DFT results

Q: What does LAK on r2SCAN geometries give for a Ga atom (bonded to 5 O at 1.85 to 2.23 Å) in low-density amorphous InGaZnO4 (5.53 g/cm³) (pristine, quenched model 8) (remark: such values missed their lab check; a learned potential made the glass)?
A: The ⁷¹Ga NMR quadrupolar coupling parameter C_Q is -14.9 MHz.